Computed values

Ca<sub>8</sub>Sb<sub>5</sub>Te [I-4, #82], neutral Sb-site vacancy (site 2 of 2), 28-atom host supercell by DFT-r2SCAN -> mean outward displacement of first-shell atoms from the defect site 0.141 Å, maximum atomic displacement in the host lattice 0.228 Å
MoW<sub>2</sub>Ta [Fm-3m, #225], neutral W-site vacancy, 32-atom host supercell by DFT-r2SCAN -> mean outward displacement of first-shell atoms from the defect site -0.049 Å, maximum atomic displacement in the host lattice 0.107 Å
IrLaSbO [P4/nmm, #129], neutral Sb antisite on the Ir site, 32-atom host supercell by DFT-r2SCAN -> mean outward displacement of first-shell atoms from the defect site 0.312 Å, maximum atomic displacement in the host lattice 0.336 Å
ZnRu<sub>2</sub>La<sub>2</sub> [C2/m, #12], neutral La antisite on the Ru site, 30-atom host supercell by DFT-r2SCAN -> mean outward displacement of first-shell atoms from the defect site 0.161 Å, maximum atomic displacement in the host lattice 0.378 Å